Computed values

compound	symmetry	system	theory	remark	result
MgZn3Se4	P-43m	Zr on Zn's site, an ordered alloy	r²SCAN with HSE06 band edges	-	E_ZPL (hole capture, initial charge +1) 1.46 eV; Franck–Condon relaxation energy on hole trapping by the +1 charge state 0.35 eV; mean phonon energy of the q → q + 1 hole-capture transition with q = +1 26 meV; Huang–Rhys factor (lower bound) for hole capture in the +1 charge state 13.7; classical barrier for nonradiative hole capture in charge state +1 0.86 eV; emission linewidth at 300 K for hole capture by the +1 charge state 0.33 eV
CO on the (101) face of Al/Cu-terminated θ-CuAl2	-	-	detailed balance with unit sticking on rev-vdW-DF2	this method missed its lab check on binding energies	log10 k_des(200 °C) in s⁻¹ 9.4; log10 k_des(300 °C) in s⁻¹ 10.6; log10 k_des(400 °C) in s⁻¹ 11.4
near-interface V_O–F complex for SiO2 on Si0.5Ge0.5(001) pseudomorphically strained to Si	-	0.3 Å deep in Si0.5Ge0.5, measured from interface 1	HSE06	one site in one model; this method missed its lab check	A_iso(29Si) of the atom with the highest spin population, q = 0 -398.6 MHz
gaseous [MgF2]2	-	name: magnesium difluoride dimer	G0W0@ωB97X-D3(BJ)//ωB97X-D3(BJ)	not checked against measurements	vertical ionization energy from occupied level 8 (counted from the HOMO, degenerate levels as one) 37.3 eV
Si3N4/Si(001) interface	-	Si atom (bonded to 4 N at 1.72 Å; 2.3 Å from the defect's centre; 1.0 Å into the amorphous Si3N4 from the interface) at interstitial H (charge 0; spin moment 1 μB; 0.3 Å into the Si from the interface) in a stack	r²SCAN ΔSCF on HSE06 geometries	atoms' shifts narrowly missed their lab check; one small model of the interface; the mean of any spin-split line; the H stays a proton, with its electrons on the stack's own atoms; the frozen core made Si's shifts 12% too large in test molecules; includes this model's interface dipole	ΔE_B(Si 2p) referenced to the mean E_B inside the Si without the defect 2.09 eV
aqueous-phase complexation reaction Zr(OH)4(H2O)2 + C6H6O3 ⇌ Zr(C6H5O3)(OH)3(H2O) + 2 H2O	-	ligand, in any protonation state: maltolate	ωB97M-V/SMD//B3LYP-D4 with 12 explicit outer waters	not checked against measurements, and ωB97M-V/SMD's mean absolute error on binding constants is 2.5 log units	log10(K_eq) at T = 25 °C 7.1; standard reaction free energy ΔG° at 25 °C -40.3 kJ mol⁻¹
Co	P63/mmc	free-standing 1.19 nm thick (0001) film, 6 atomic layers, with 9.6 Cl atoms/nm² adsorbed in an ordered layer on the top face, 300 K, current along [1-100]	r²SCAN on rescaled PBEsol geometries	not checked against measurements; the adsorbed atoms are so close that they probably repel and overlap	ballistic conductance per unit width G/W 15.7 G₀/nm; ballistic conductance per unit cross-sectional area 1.01 ×10¹⁵ S/m²; specific ballistic conductance (G/A) divided by its bulk value 0.983; σ/σ_bulk (same constant τ) 1.01; percentage of ballistic conductance carried by majority-spin electrons 54 %
amorphous ternary oxide containing gallium and zinc in a mole ratio of 5 to 1	-	Ga atom (bonded to 4 O; 3.67 Å from the defect) at an O vacancy (charge 0; the missing O was bonded to 3 Ga; nearest metals Ga at 1.6 Å, Ga at 1.7 Å, Ga at 2.3 Å, Ga at 3.2 Å and Ga at 3.3 Å)	LAK on r²SCAN geometries	such values missed their lab check; a learned potential made the glass; includes a lasting rearrangement of the glass	⁷¹Ga QCC (C_Q) -26.8 MHz
elementary step N2H4* → NH2NH* + H* on Cl-covered Ir(111) with 7.8 preadsorbed Cl atoms per nm²	-	surface cell area 1.03 nm²	rev-vdW-DF2	the barrier may be too high, as the path starts above the reactants' lowest state; the layer rearranges into a higher form than its reference, and a lower one may exist; the search may have missed a lower arrangement of the layer	N-H bond length in the transition state (breaking bond) 1.62 Å; imaginary frequency of the transition state (magnitude, rigid slab) 709 1/cm; net QTAIM charge on the adsorbate in the transition state 0.11 e; E_ZPE(TS) − E_ZPE(IS) -0.22 eV
product-side complex in the gas-phase protolytic ligand exchange Ni(CH2CHCH2)2 + HBr → Ni(CH2CHCH2)Br + CH3CHCH2	-	multiplicity = 1	ωB97X-D3(BJ)	-	Ni–C distance (bond broken in the reaction) 2.11 Å; Ni–C Mayer BO (bond cleaved in the reaction) 0.91; H–Br distance (bond broken in the reaction) 3.69 Å; H–Br Mayer BO (bond cleaved in the reaction) 0.00; Ni-Br bond distance (bond that forms during the reaction) 2.31 Å; Mayer bond order of the Ni–Br bond formed in the reaction 0.79
the reaction W(CH3)6* → W(CH2)(CH3)5* + H* on Si-terminated tetragonal WSi2(112) precovered with 6.4 Cl per nm²	-	1.24 nm² cell	harmonic transition-state theory on RPBE//rev-vdW-DF2	the layer has a lower arrangement that the search missed; the surface itself rearranges; the layer rearranges into a higher form than its reference, and a lower one may exist; may include a further rebuilding of the surface; only an estimate, as no saddle converged; may be too fast, as any rise to the separated fragments isn't counted	log₁₀ of the reaction probability per gas-surface collision at 300 °C, without blocking by the layer -26.9
H-covered GaN(0001)-(2×2) surface with N adatoms	-	reaction Ga(CH3)3(g) + H* → Ga(CH3)2* + CH4(g) (exchange with a surface group; the molecule's C atom bonds to the surface group's H atom, and the rest of the molecule stays on the surface) at a surface N adatom, 1.05 nm² surface cell	r²SCAN+rVV10	-	ZPE correction to the activation barrier, relative to the adsorbed state -0.11 eV; ZPE correction to the adsorption energy of the unreacted adsorbed state 0.03 eV
monoclinic hafnium oxide	-	Cu_i–Y_Hf complex, lowest formation energy configuration for each q	r2SCAN	not checked against measurements	Ω_rel at q = 0 10.6 Å³; slope of the defect formation energy versus biaxial strain in the (001) plane (tensile positive) for charge state 0 -267 meV/%; strain coefficient of the formation energy for uniaxial stress along [100], tension positive, charge state q = 0 -72 meV/%
amorphous ternary oxide containing gallium and zinc in a mole ratio of 2 to 1	-	O atom (bonded to 3 Ga; 3.32 Å from the defect) at an O vacancy (charge 0; the missing O was bonded to 2 Ga and 2 Zn; nearest metals Zn at 1.6 Å, Zn at 1.6 Å, Ga at 1.9 Å, Ga at 2.5 Å and Ga at 3.5 Å)	r2SCAN	not checked against measurements; a learned potential made the glass; with the core hole its sign may differ	O 1s binding energy shift in the initial-state approximation, relative to the O mean in the pristine film -0.20 eV; initial-state O 1s core-level shift (CLS) from the same atom's binding energy in the pristine structure 0.19 eV
amorphous In-Ga-Zn oxide (In:Ga:Zn = 1:1:4)	-	In atom (bonded to 5 O; 3.97 Å from the defect) at an O vacancy holding one H (charge -1; as H on metal; the missing O was bonded to 1 Ga and 2 Zn; nearest metals Ga at 1.6 Å, Zn at 1.7 Å, Zn at 2.3 Å, Zn at 3.1 Å and Zn at 3.2 Å)	HSE06 on r²SCAN geometries	such values missed their lab check, which had only other elements; a learned potential made the glass; metals trap two of the electrons, and in HSE06 such forms are almost never as stable as charge +1; the sign means little, as η is near 1	¹¹⁵In NQCC (C_Q) -192 MHz
antiparallel bilayer of GaSe-type AlSe on PtSe2 midway between AbC AccA and AbC BaaB stacking	-	site order bottom to top, uppercase = anion, coherently strained layers	optB86b-vdW	not checked against measurements; sensitive to the choice of valence shells	energy relative to AbC AccA stacking 16.88 meV per unit cell; interlayer distance between facing atomic planes 3.239 Å
zircon-type hafnium silicate	-	V_Hf–F_O complex, charge -1, C1 symmetry, local vibrational mode: the highest of 3 found about its light atoms, mainly a stretch of Si-F, in a phonon gap	r2SCAN	its lab check passed, but had no case like this	harmonic vibrational frequency 833 1/cm; wavenumber ν̃ in the harmonic approximation (Si-30 replacing one Si-28 atom 1.61 Å away from the defect's F) 823 1/cm
alpha-quartz silica	No. 154	V_O–S_O complex, charge -1, spin 1/2, about C1 symmetry, nucleus: Si with 4 O at 1.58 to 1.62 Å, 5.18 Å from the atom with the most spin	HSE06	a lower, rearranged state exists	spin density integrated over the atom's Voronoi cell 0.007 electrons; s-orbital spin population in the atom's PAW sphere 0.002 electrons; site-projected net spin of p character (PAW sphere) 0.003 electrons; d-projected spin magnetization within the atom's PAW sphere 0.001 electrons
Al8Mo3	No. 12	V_Al–C_i complex, V_Al(4i) whose nearest Al neighbor lies at 2.68 Å, β = 101°	r2SCAN	not checked against measurements; it's magnetic in only some functionals	formation energy above that of the most favorable C site, at the Al-rich extreme where the formation energy of a native defect falls to zero 1.88 eV; formation energy above that of the most favorable C site, at the Mo-rich extreme where the formation energy of a native defect falls to zero 0.84 eV; formation energy above that of the most favorable C site, for chemical potentials at the middle of their allowed range 1.36 eV
bare Ni(111) surface	-	ordered monolayer of the carboxylic acid C13H10O2 (R-COOH → RCOO* + ½ H2, R = biphenyl-4-yl), surface density 3.85 molecules per nm², 2 in each cell	r²SCAN+rVV10 on rev-vdW-DF2 geometries	not checked against measurements	SAM formation energy per molecule vs the unfunctionalized surface and gas-phase precursor (negative if exothermic) -1.87 eV; substrate work function before coating 5.04 eV
layered hexagonal (held flat) AlN with Zn on 16.7% of the cation sites and Zr on 16.7% of the cation sites	-	clamped to the wurtzite phase's (0001) plane at -1% biaxial strain, one quasi-random Al32Zn8Zr8N48 cell	LDA	not checked against measurements	relative energy (wurtzite film = 0) 348.7 meV per formula unit
gaseous AlBr3(NHMe2)	-	name: tribromo(dimethylamine)aluminium	G0W0@ωB97X-D3(BJ)//ωB97X-D3(BJ)	not checked against measurements	vertical ionization energy from occupied level 2 (counted from the HOMO, degenerate levels as one) 10.4 eV; vertical ionization energy from occupied level 3 (counted from the HOMO, degenerate levels as one) 10.8 eV; vertical ionization energy from occupied level 4 (counted from the HOMO, degenerate levels as one) 10.9 eV; vertical ionization energy from occupied level 5 (counted from the HOMO, degenerate levels as one) 12.0 eV; vertical ionization energy from occupied level 6 (counted from the HOMO, degenerate levels as one) 12.6 eV; vertical ionization energy from occupied level 7 (counted from the HOMO, degenerate levels as one) 14.4 eV
4H-silicon carbide	No. 186	point defect Cd_Si, 4H polytype, charge 0, spin 1, on the hexagonal site of Si, about Cs symmetry, nucleus: Cd with 4 C at 2.11 to 2.20 Å, part of the defect, 2.18 Å from the atom with the most spin	PBEsol on HSE06 geometries	the isotropic part lacks core polarization	isotropic part of the hyperfine interaction with cadmium-111 116 MHz; anisotropic ¹¹¹Cd hyperfine coupling constant b (A∥ = a + 2b) 34.5 MHz
zinc blende gallium arsenide	-	point defect W_Ga, lowest formation energy configuration for each q	r2SCAN	the spin is unsure	Ω_rel at q = 0 3.4 Å³; lower bound over defect orientations of the formation energy change per unit tensile biaxial strain in the (001) plane, defect charge 0 -26 meV/%; max. slope of formation energy vs. (001) biaxial tensile strain across orientational variants of the defect, charge 0 -2 meV/%; strain sensitivity of the defect formation energy under [110] uniaxial tensile stress, signed minimum over orientations (q = 0) -13 meV/%; rate of change of the formation energy with uniaxial-stress tensile strain along [110], q = 0, highest value over orientations -1 meV/%
HZO	No. 7	point defect N_O, O site, 2 Hf + 2 Zr neighbours at a mean 2.19 Å, net moment 0 μB at charge +7 and 1 μB at charge +6, metastable form at charge +6	DD-r²SCAN	it has rearranged away from the named sites; one charge is never the lowest (negative U); an unsure charge correction; a lower structure may be missing; the host also self-traps holes; such values missed their lab check	emission linewidth at 0 K for hole capture by the +6 charge state 0.56 eV
TiAl3	I4/mmm	Mn migration by the vacancy mechanism, starting from Mn on Al's site and a vacancy of Al, whose lowest pair has Mn moved to Ti's site	r2SCAN	not checked against measurements; a lower, disordered structure isn't counted; the host rearranges differently round the pair and the lone vacancy	E_b(solute–vacancy), with E_b > 0 for attraction 0.07 eV
magnesium aluminate spinel	-	point defect Ta_Mg	DD-RSH-CAM	spin-orbit coupling matters here, and is left out; less sure for a partly filled d or f shell; a charge may not be stable; the host's gap may be too wide	(1−/0) level relative to the valence band maximum 8.46 eV; (1−/0) level's depth below the conduction band minimum 0.77 eV; (2−/1−) level relative to the valence band maximum 8.49 eV; (2−/1−) level's depth below the conduction band minimum 0.75 eV
vacancy-compensated Y-doped Pca2₁ HfO2, Y on 12.5% of cation sites and vacancies on 3.12% of O sites	-	biaxially strained (-2%) (111) film, single Hf28Y4O62 SQS, coherent polarization reversal, O-crossing path through Pbcm (cation planes traversed)	r²SCAN+rVV10	-	cell volume per cation at the saddle point 32.80 Å³; calculated band gap (at the transition state) 3.77 eV
Se-doped 2H-MoS2 (P63/mmc) with 2.08% of S sites substituted (7.7×10²⁰ cm⁻³)	-	bulk layered compound, periodic impurities in the neutral charge state, lattice vectors from r2SCAN+rVV10 before doping, SOC off	TASK on r²SCAN+rVV10 geometries	not checked against measurements	CB group velocity divided by that of the pristine host, corrected for supercell folding and taken at the level one electron per impurity atom would reach 1.02; retained spectral weight (unfolded conduction band, at the level for 1 electron/dopant) 96 %; Se-projected weight of the conduction band at the E_F expected for one electron per dopant 0.7 %; host CB weight on the substitution site before doping (at E_F for one electron per dopant) 0.6 %
trisilylamine adsorbed on fluorinated bixbyite Y2O3(111), with 3.1 bridging F per nm²	-	coverage 0.52 per nm², intact	HSE06-D3//r²SCAN+rVV10	not checked against measurements	adsorption energy (negative if bound) -1.85 eV
reaction Co(tmeda)Cl2* → CoCl2* + tmeda* on Si-terminated CoSi2(111) precovered with 16.1 Si per nm²	-	1.49 nm² cell, tmeda: tetramethylethylenediamine	r²SCAN+rVV10//rev-vdW-DF2	the same calculation in rev-vdW-DF2 missed its lab check on clean surfaces' barriers; only an estimate, as no saddle converged; a reactant or product has no intact minimum	transition-state energy referenced to the vapor-phase reactant -1.43 eV
amorphous ternary oxide containing indium and zinc in a mole ratio of 1 to 5	-	O atom (bonded to 4 Zn; 3.68 Å from the defect) at interstitial H (charge -1; as H on metal; nearest metals Zn at 1.7 Å, Zn at 1.8 Å, Zn at 2.2 Å, Zn at 2.7 Å and Zn at 2.7 Å)	r2SCAN	such values missed their lab check; a learned potential made the glass; usually not the lowest form at this charge; the sign means little, as η is near 1	¹⁷O quadrupolar coupling constant C_Q -2.16 MHz; quadrupolar asymmetry parameter η_Q 0.91